Calculated properties

Within LC-ωPBE-D3(BJ)/SMD//B3LYP-D4, Si-Cl hydrolysis of Si(SiH3)3-Cl by H2O (halogen-etched Si cluster model, aqueous) (2 further explicit waters, in pure water, associative path) (remark: this method missed its lab check) is found to have an overall free-energy barrier ΔG‡ (25 °C, largest climb from the reactants or any earlier minimum) of 33.1 kJ mol⁻¹ and a log10 of the Eyring rate constant per bond (s⁻¹) in pure water at 25 °C of 7.0.

Within PBE0-D3(BJ)/SMD//B3LYP-D4, the aqueous cleavage of the Hf-O bond of Hf(OH)F2-OHf(OH)3 (a cluster model of HfO2) by water (3 further explicit waters, in pure water, hydrolysis) (remark: this method missed its lab check; the metal has fewer neighbors than in many solids, so may react far more easily than its film; the metal may hold too few waters; ωB97M-V's barriers on metals are below measured ones; forms with a further bridge, which can be much lower, were left out) is found to have an overall free-energy barrier ΔG‡ (25 °C, largest climb from the reactants or any earlier minimum) of 55.0 kJ mol⁻¹ and a log10 of the Eyring rate constant per bond (s⁻¹) in pure water at 25 °C of 3.2.

Within PBE0-D3(BJ)/SMD//B3LYP-D4, Si-Si bond cleavage in SiH2F-SiH3 (a cluster model of silicon) by F⁻ in aqueous solution (3 further explicit waters, etchant at 1 mol/L, associative path) (remark: this method missed its lab check; rough, as its top isn't a saddle) is found to have an overall free-energy barrier ΔG‡ (25 °C, largest climb from the reactants or any earlier minimum) of 66.9 kJ mol⁻¹ and a log10(k_Eyring/s⁻¹) per bond at 25 °C with 1 mol/L etchant of 1.1.

the Si–Br bond-breaking reaction of Si(SiH3)3–Br, a cluster model for Si following halogen-based etching, with HF2⁻(aq) (no further explicit waters, etchant at 1 mol/L, associative path) was studied in ωB97M-V/SMD//B3LYP-D4 (remark: this method missed its lab check; rough, as its top isn't a saddle; with so few waters the barrier may be far off), where its overall free-energy barrier ΔG‡ (25 °C, largest climb from the reactants or any earlier minimum) equals 20.9 kJ mol⁻¹, its log10(k_Eyring/s⁻¹) per bond at 25 °C with 1 mol/L etchant equals 9.1 and its log10 of the bimolecular Eyring rate constant per bond (L mol⁻¹ s⁻¹, 25 °C, dilute limit) equals 9.1.

Within ωB97M-V/SMD//B3LYP-D4, the aqueous-phase reaction SiF3-Si(GeH3)3 + H2O (Si–Si cleavage, SiGe cluster model) (3 further explicit waters, in pure water, an alternative to the lowest path found, associative path) (remark: this method missed its lab check) is found to have an overall free-energy barrier ΔG‡ (25 °C, largest climb from the reactants or any earlier minimum) of 78.1 kJ mol⁻¹.

Within LC-ωPBE-D3(BJ)/SMD//B3LYP-D4, Si-H bond breaking by aqueous OH⁻ etchant on silicon (SiH(SiH3)F-H cluster model) (3 further explicit waters, etchant at 1 mol/L, associative path) (remark: this method missed its lab check; another path, with a much lower barrier, may be taken instead; rough, as its top isn't a saddle) is found to have an overall free-energy barrier ΔG‡ (25 °C, largest climb from the reactants or any earlier minimum) of 43.0 kJ mol⁻¹ and a log10(k_Eyring/s⁻¹) per bond at 25 °C with 1 mol/L etchant of 5.3.

Within r2SCAN-D4/SMD//B3LYP-D4, H2SO4 attack on a Ga(OH)2(H2O)-NHGa(OH)2(H2O) cluster representing GaN with Ga–N bond rupture in aqueous medium (3 further explicit waters, etchant at 1 mol/L, its parts already together, a path on which the metal first binds the new group) (remark: this method missed its lab check; the metal has fewer neighbors than in many solids, so may react far more easily than its film; the metal may hold too few waters; ωB97M-V's barriers on metals are below measured ones; forms with a further bridge, which can be much lower, were left out) is found to have an overall free-energy barrier ΔG‡ (25 °C, largest climb from the reactants or any earlier minimum) of 81.6 kJ mol⁻¹ and a log10 of the pseudo-first-order Eyring rate constant per bond in s⁻¹ at 25 °C and 1 mol/L preassociated etchant of -1.5.

the aqueous reaction in which HCl breaks the Sn-O bond of the Sn(OH)3-OSn(OH)2CH3 cluster (a model for a tin-oxo metal oxide resist) (3 further explicit waters, etchant at 1 mol/L, its parts already together, a path on which the metal first binds the new group) was studied in ωB97M-V/SMD//B3LYP-D4 (remark: this method missed its lab check; the metal has fewer neighbors than in many solids, so may react far more easily than its film; the metal may hold too few waters; ωB97M-V's barriers on metals are below measured ones; forms with a further bridge, which can be much lower, were left out), where its overall free-energy barrier ΔG‡ (25 °C, largest climb from the reactants or any earlier minimum) equals 35.5 kJ mol⁻¹ and its log10 of the pseudo-first-order Eyring rate constant per bond in s⁻¹ at 25 °C and 1 mol/L preassociated etchant equals 6.6.

the aqueous cleavage of the Hf-O bond of Hf(OH)3-OHf(OH)3 (a cluster model of HfO2) by HF2⁻ (4 further explicit waters, etchant at 1 mol/L, a path on which the metal first binds the new group) was studied in PBE0-D3(BJ)/SMD//B3LYP-D4 (remark: this method missed its lab check; the metal has fewer neighbors than in many solids, so may react far more easily than its film; the metal may hold too few waters; ωB97M-V's barriers on metals are below measured ones; forms with a further bridge, which can be much lower, were left out), where its overall free-energy barrier ΔG‡ (25 °C, largest climb from the reactants or any earlier minimum) equals 54.7 kJ mol⁻¹ and its log10(k_Eyring/s⁻¹) per bond at 25 °C with 1 mol/L etchant equals 3.2.

the aqueous-phase oxidation of Si(SiH3)(OH)2-SiH3 (a model cluster for silicon) by HO2⁻ at the Si-Si bond (1 further explicit water, etchant at 1 mol/L, multistep oxidation) was studied in ωB97M-V/SMD//B3LYP-D4 (remark: this method missed its lab check; rough, as its top isn't a saddle; with so few waters the barrier may be far off), where its overall free-energy barrier ΔG‡ (25 °C, largest climb from the reactants or any earlier minimum) equals 22.6 kJ mol⁻¹ and its log10(k_Eyring/s⁻¹) per bond at 25 °C with 1 mol/L etchant equals 8.8.

Within r2SCAN-D4/SMD//B3LYP-D4, the attack of H3PO4 on SiF3-OSn(OH)3 (a cluster representing tin silicate) that breaks the Si–O bond in water (3 further explicit waters, etchant at 1 mol/L, associative path) (remark: this method missed its lab check; the metal has fewer neighbors than in many solids, so may react far more easily than its film; the metal may hold too few waters; forms with a further bridge, which can be much lower, were left out) is found to have an overall free-energy barrier ΔG‡ (25 °C, largest climb from the reactants or any earlier minimum) of 38.3 kJ mol⁻¹ and a log10(k_Eyring/s⁻¹) per bond at 25 °C with 1 mol/L etchant of 6.1.

Within r2SCAN-D4/SMD//B3LYP-D4, the cleavage of the Si–O bond in the cluster model Si(NH2)(OH)2–OSiH3 of silicon oxynitride by HF2⁻ and NH4⁺ in water (3 further explicit waters, etchant at 1 mol/L, its parts already together, associative path) (remark: this method missed its lab check; probably overstates the barrier, as another protonated group would leave first; a lower path may exist) is found to have an overall free-energy barrier ΔG‡ (25 °C, largest climb from the reactants or any earlier minimum) of 55.1 kJ mol⁻¹ and a log10 of the pseudo-first-order Eyring rate constant per bond in s⁻¹ at 25 °C and 1 mol/L preassociated etchant of 3.1.